Calculated properties

GGA-PBE run on NbSSe₃W, nanosheet, biaxial strain ε_∥ = +1.6% finished: electron work function = 5.5 eV
r²SCAN run on Mo₄SSeTe₆, nanosheet (remark: doubtful) finished: electron work function = 4.9 eV
r²SCAN run on Mo₂ReS₃Se₃, nanosheet, biaxial strain ε_∥ = -1.5% (remark: doubtful) finished: electron work function = 4.1 eV
HSE run on HgSe₂Sn, nanosheet (remark: doubtful: this k-mesh is coarse for a metal) finished: electron work function = 4.4 eV
GGA-PBEsol run on Nb₃S₄Se₂, nanosheet finished: electron work function = 5.9 eV
HSE run on MoSe₄Sn, nanosheet (remark: doubtful: this k-mesh is coarse for a metal) finished: electron work function = 5.3 eV
MS2 run on ordered NbSe₁.₅S₀.₅, nanosheet (remark: doubtful) finished: electron work function = 5.8 eV
r²SCAN run on Se₈Ta₃V, nanosheet (remark: doubtful) finished: electron work function = 4.9 eV
GGA-PBE run on WTaSTe3, sheet (remark: doubtful) finished: electron work function = 4.8 eV
GGA-PBE run on TaPbPCl, sheet (remark: doubtful) finished: electron work function = 3.9 eV
HSE run on ordered Ta₀.₇₅Nb₀.₂₅Se₂, nanosheet (remark: doubtful: this k-mesh is coarse for a metal) finished: electron work function = 5.0 eV
r²SCAN run on tantalum diselenide (TaSe₂), nanosheet, uniaxially strained by +1.5% along a shortest lattice vector finished: electron work function = 5.5 eV
DFT-LDA run on ordered VS₁.₅Se₀.₅, nanosheet (remark: doubtful) finished: electron work function = 6.0 eV
DFT-LDA run on SbSe₄V, nanosheet (remark: doubtful) finished: electron work function = 5.3 eV
DFT-LDA run on CoO2, sheet finished: electron work function = 8.0 eV
r²SCAN+rVV10 run on NbMoS3Se, sheet (remark: doubtful) finished: electron work function = 6.1 eV
GGA-PBEsol run on SSe₃SiSn, nanosheet, biaxial strain ε_∥ = +1.2% (remark: doubtful) finished: electron work function = 5.6 eV
LDA+SOC run on MoReS4, sheet, +0.8% biaxial strain in its plane finished: electron work function = 4.8 eV
GGA-PBE run on titanium trichloride (TiCl₃), nanosheet finished: electron work function = 5.2 eV
r²SCAN run on NbS₂Se₂Ta, nanosheet, uniaxially strained by +2% along a shortest lattice vector finished: electron work function = 5.1 eV
PBE+rVV10L run on GeS₂SeSnTe, nanosheet, uniaxially strained in-plane by +3%, normal to a shortest lattice vector, remaining dimensions unchanged finished: electron work function = 5.3 eV
HSEsol run on InF2, sheet (remark: doubtful: this k-mesh is coarse for a metal) finished: electron work function = 4.8 eV
vdW-DF-cx run on S₄WZr, nanosheet finished: electron work function = 6.1 eV
GGA-PBE run on NbS₂Se₂W, nanosheet, biaxial strain ε_∥ = -0.75% finished: electron work function = 5.6 eV